First-principles data

the (11-20) GaInP2 surface (P3m1) (8.0 Å thick film) was studied in HSE06@PBE, where its computed bandgap equals 2.36 eV. As measured, bulk Ga0.5In0.5P (alloy, F-43m) has a band gap of 1.9 eV (298 K, direct, disordered, lattice-matched to GaAs, spectroscopic ellipsometry).

V_{Al}× (site 1 of 2) in GaIn7Al4N12 (P3m1) (relative to the pure elements, supercell of 24 atoms) was studied in PBEsol, where its E_f equals 8.22 eV.

Within MACE-MPA-0 (machine-learned potential), CaPbSnHfO6 (Pmm2) (remark: doubtful: the cell and its end members may not have kept one structure) is found to have an enthalpy of mixing ΔH_mix from the P4mm end members Pb2SnHfO6 and Ca2SnHfO6 of 2.378 meV/atom.

Within PBE, the (11-20) ZnCdTe2 surface (R3m) (6.8 Å thick film) is found to have a ⟨dNN⟩ of 2.686 angstrom, a slab thickness between the outermost nuclei of 5.057 angstrom and a shortest nearest-neighbor distance of 2.619 angstrom.

Ag_{Cu}× in CuAgO (Cmme) (relative to the pure elements, supercell of 24 atoms) was studied in PBEsol+D3 (remark: doubtful: it includes the strain energy of another functional's geometry), where its E_f equals 0.40 eV.

The (110) facet of titanium dioxide (anatase) (5.4 Å thick film) was studied in PBE, where its computed minimum direct band gap equals 2.817 eV. Experimentally, bulk TiO2 (anatase, I41/amd) has a smallest direct gap of 3.5 eV.

Within PBE, the (010) tungsten diphosphide surface (Cmc21) (11.1 Å thick film) is found to have a work function φ of 4.91 eV.

Al4AsP3 (P63mc) was studied in PBEsol, where its conduction-band effective mass equals 0.31 m0.

Within optB88-vdW, Bi_{Mo} (site 2 of 2) in Mo3NbSe8 (Imm2) (on 1 of 6 sublattice sites) (remark: doubtful: the average over energy may be far from the value at the Fermi level itself, and can even change the other way) is found to have a density of states N(E) averaged over approximately EF ± 0.4 eV of 0.322 states/eV per atom.

the (010) MoW5 surface (Cmmm) (4.5 Å thick film) was studied in PBE, where its computed bandgap equals 0.00 eV.

the (10-10) wurtzite gallium antimonide surface (14.9 Å thick film) was studied in WC, where its electron affinity (EA) equals 4.05 eV. Measurements on GaSb (zinc blende, F-43m) find an electron affinity of 4.06 eV.

Within PBEsol+D3(BJ), Na4BrCl3 (Pm-3m) is found to have a bulk modulus of 28 GPa.

Hf4CN3 (Cmmm) was studied in rev-vdW-DF2 (remark: doubtful), where its density of states N(E) averaged over approximately EF ± 0.4 eV equals 0.242 states/eV per atom.

the (100) Ni3Pt surface (C2/m) (8.5 Å thick film) was studied in PBE, where its magnetization M equals 0.65 μB/atom.

Within HSE06@PBE, MoWSe3Te (P3m1) is found to have a computed largest energy gap near the Fermi level of 1.104 eV and a computed energy gap between occupied and unoccupied states of 1.104 eV.

the (10-10) titanium monosilicide surface (P63/mmc) (8.9 Å thick film) was studied in PBE, where its density of states N(E) averaged over approximately EF ± 0.2 eV equals 0.612 states/eV per atom.